When B incorporated on the Be sublattice (B(Be)) in behoite (BeH2O2) (1/8 substitution) is calculated with MACE-MPA-0 (machine-learned potential), the energy of substitution is 1.07 eV.